Calculated properties

Ru(0001), with a quarter layer of O in hcp hollows (2×2), band of the antisymmetric C-H stretch of CH3 bonded to C (mixed with the antisymmetric C-H stretch of CH2 bonded to C and Zn; the lower in wavenumber of 2 such; 3 modes per cell) at the reacting site after the step ZnEt2 → ZnEt* + Et*, 1.0 nm² cell
functional: r2SCAN+rVV10
remark: the product may have lower forms
average length of the stretching bonds: 1.095 Å
Cartesian interatomic force constant along the bond: 29.1 eV/Å²
contribution of the assigned motion to the band: 65 %

α-cristobalite SiO2(101) with 4.9 single silanols per nm², band of the Mo-Cl stretch of Cl bonded to Mo (one mode per cell) at the reacting site after the step O-MoCl4* + H2O → O-MoCl3(OH)* + HCl (earlier: MoCl5 binds at O-H and loses Cl as HCl), 1.6 nm² cell
functional: rev-vdW-DF2
remark: the product may have lower forms
average length of the stretching bonds: 2.276 Å

silicon (100)-(2×1) surface with one NH2 group and one hydrogen atom per dimer and the groups lined up on one side of the row, band of the Si-N stretch of NH2 bonded to Si (2 modes per cell) at the reacting site before the step N-H* + Hf(NEtMe)4 → N-Hf(NEtMe)3* + HNEtMe, 1.2 nm² cell
functional: r2SCAN+rVV10
average length of the stretching bonds: 1.743 Å
Cartesian interatomic force constant along the bond: 19.9 eV/Å²

β-phase Si3N4 (0001) surface with areal densities of 6.0 NH2/nm² and 6.0 NH/nm², band of the Si-N stretch of NH2 bonded to Hf and Si (4 modes per cell) at the reacting site after the step N-HfCl3* + NH3 → N-HfCl2(NH2)* + HCl (earlier: HfCl4 binds at N-H and loses Cl as HCl), 1.5 nm² cell
functional: rev-vdW-DF2
remark: the product may have lower forms
average length of the stretching bonds: 1.771 Å